| Formula | Symmetry | Case | Theory | Remark | Result |
|---|---|---|---|---|---|
| 4H-SiC | P63mc | interstitial Ti, in its lowest form at each charge | DFT-HSE06 | the spin is unsure; not checked against measurements | lowest principal value of the force dipole tensor at defect charge q = 0 (positive when it dilates the crystal) 5.8 eV; intermediate eigenvalue of the elastic dipole tensor in charge state 0 (positive for lattice expansion) 19.7 eV; highest principal component of the elastic dipole tensor, P_max (charge state 0, positive for expansion of the host) 28.6 eV |
| monoclinic HfO2 | P2_1/c, No. 14 | substitutional C impurity at the O site next to a substitutional N impurity at the O site, ground-state structure at each charge state q | DFT-HSE06 | not checked against measurements | lowest principal elastic dipole moment at charge +1 and E_F = E_v (positive sign: defect expands the lattice) -5.1 eV; elastic dipole tensor, middle principal component, q = +1, E_F at VBM, positive if the defect expands the lattice 2.1 eV; most positive principal value of the elastic dipole tensor for charge state +1, Fermi level pinned at the VBM (positive for an expansive defect) 4.4 eV |
| α-Al2O3 | R-3c | N on O's site next to interstitial H, in its lowest form at each charge | DFT-r2SCAN | not checked against measurements | lowest principal value of the force dipole tensor at defect charge q = 0 (positive when it dilates the crystal) 2.6 eV; intermediate eigenvalue of the elastic dipole tensor in charge state 0 (positive for lattice expansion) 5.4 eV; highest principal component of the elastic dipole tensor, P_max (charge state 0, positive for expansion of the host) 8.8 eV |
| beta-Ga2O3 | C2/m | F on O's site next to interstitial H, in its lowest form at each charge | DFT-HSE06 | the pair may not be bound; not checked against measurements | lowest principal elastic dipole moment at charge +2 and E_F = E_v (positive sign: defect expands the lattice) 1.3 eV; elastic dipole tensor, middle principal component, q = +2, E_F at VBM, positive if the defect expands the lattice 6.9 eV; most positive principal value of the elastic dipole tensor for charge state +2, Fermi level pinned at the VBM (positive for an expansive defect) 7.1 eV |
| wurtzite GaN | P6_3mc, No. 186 | substitutional S impurity at the N site, ground-state structure at each charge state q | DFT-HSE06 | not checked against measurements | lowest principal elastic dipole moment at charge +1 and E_F = E_v (positive sign: defect expands the lattice) 14.6 eV; elastic dipole tensor, middle principal component, q = +1, E_F at VBM, positive if the defect expands the lattice 16.6 eV; most positive principal value of the elastic dipole tensor for charge state +1, Fermi level pinned at the VBM (positive for an expansive defect) 16.6 eV |